First-principles data

r2SCAN+D3(BJ) gives the (100) surface plane of Cu2Ge3O8 [C2/m] (14.4 Å film) (remark: not the ground state) a magnetic moment per atom of 0.15 Bohr magnetons per atom.
MACE-MPA-0 (machine-learned potential) predicts that a Pb dopant on a Ca site (Pb_Ca) in SrCaAuN [P21/m] (1 in 8) has a substitution energy E_sub of 1.64 eV.
HSE06 predicts that SrLu2F8 [C2/m] has a computed band gap of 9.26 eV.
PBEsol gives a neutral Ni vacancy (V_Ni) in CeNiB4 [I4/mmm] (24-atom cell) a DOS within ~0.4 eV of EF of 0.815 states/eV per atom.
r2SCAN predicts that YSc6N7 [Immm] has a formation energy per atom of -2.13 eV atom⁻¹.
As measured, undoped Cu2ZnGeS4 (wurtz-stannite, Pmn21) has a band gap of 2.02 eV (300 K, indirect, average or recommended value). r2SCAN predicts that Se substituting for S (site 2 of 3) in wurtzite-stannite Cu2ZnGeS4 [Pmn21] (1 in 16) has a computed maximum gap around the Fermi energy of 0.836 eV and a computed ε(lowest unoccupied) − ε(highest occupied) of 0.836 eV.
SevenNet-0 (machine-learned potential) predicts that a Rh dopant on a Pt site (Rh_Pt) (site 1 of 2) in VPt3S8 [P-3m1] (1 in 9) (remark: doubtful: it includes the strain energy of another functional's geometry) has a substitution energy E_sub of 0.05 eV.
HSE06 gives the (001) surface plane of SrMg6La5 [Immm] (8.4 Å film) (remark: doubtful: it includes the strain energy of another functional's geometry) a surface formation energy of 0.83 J m-2.
HSE06 predicts that the (100) surface plane of Sr3AsBi [Pmmn] (9.6 Å film) has an electron affinity (EA) of 3.44 eV.
HSE06 gives Zr substituting for Ta (site 2 of 4) in Ta4Nb4AsP7 [Cm] (1 in 8) a DOS within ~0.4 eV of EF of 0.186 states/eV per atom.
Stillinger-Weber (force field) predicts that ordered Cd0.25Zn0.75Se0.5Te0.5 [Cm] has a Hill-averaged shear modulus GH of 28.54 GPa, a polycrystalline Young's modulus (Hill) of 74.50 GPa, an isotropic Poisson ratio (VRH) of 0.305, a polycrystalline longitudinal sound velocity of 4.264 km s⁻¹, a polycrystalline shear wave velocity of 2.259 km s⁻¹ and a θD from elastic constants of 251.2 K.
r2SCAN gives a C dopant on a B site (C_B) in Sc2Rh4Cu2B [I4/mmm] (1 in 4) an a-axis lattice constant of 5.723 Å, a lattice constant c of 7.453 Å, a ⟨d⟩ from the doped site to its 6 NNs of 1.998 Å and an atomic volume change ΔΩ/Ω0 of -0.231 %.
PBEsol predicts that an In dopant on an Ag site (In_Ag) in TiAg2 [P6/mmm] (1 in 18) has a substitution energy E_sub of -0.63 eV.
HSE06+D3(BJ) predicts that Nb2Pt3S8Se2 [P-3m1] has a DOS within ~0.4 eV of EF of 0.259 states/eV per atom.
PBEsol gives a Cu dopant on a Ni site (Cu_Ni) in MgNiSi3 [C2/m] (1 in 10) an a-axis lattice constant of 3.749 Å, a b lattice parameter of 21.32 Å, a lattice constant c of 3.809 Å, a ⟨d⟩ from the doped site to its 5 NNs of 2.306 Å and an atomic volume change ΔΩ/Ω0 of 0.317 %.
r2SCAN+rVV10 predicts that a Fe dopant on a Ni site (Fe_Ni) in ordered PdNiGe0.5Si0.5 [P4mm] (1 in 8) has a substitution energy E_sub of 1.32 eV.